Computed values

A surface Co atom (bonded to 7 Si, and to B of the adsorbate; 0.5 Å below the adsorbate-free surface's top heavy atom) beside reacted BCl3 (split into BCl2 (on Co and Si) and Cl (on Co and Si)) on clean CoSi2(111) surface with Si–Co–Si trilayer termination (adsorption density 0.91 nm⁻²) was studied in PBEsol ΔSCF on r²SCAN+rVV10 geometries (remark: its lab check passed, but had no case like this; its calibration, in a metal, may not carry over; other products may be lower), where its binding energy of the Co 2p3/2 photoemission line (zero at the Fermi level, calibrated using one measured line) equals 778.85 eV. Within PBEsol ΔSCF on r²SCAN+rVV10 geometries, a surface Co atom (bonded to 9 Co, and to Cl and Mo of the adsorbate; 0.1 Å above the adsorbate-free surface's top heavy atom) beside the adsorbed product of the step MoCl4* → MoCl3* + Cl* (earlier: MoCl5 dissociates at its bond to Cl) on bare Co(0001) (coverage 1.19 per nm²) (remark: its lab check passed, but had no case like this; its calibration, in a metal, may not carry over; the product may have lower forms; about the mean of a spin-split line) is found to have a binding energy of the Co 2p3/2 photoemission line (zero at the Fermi level, calibrated using one measured line) of 778.16 eV.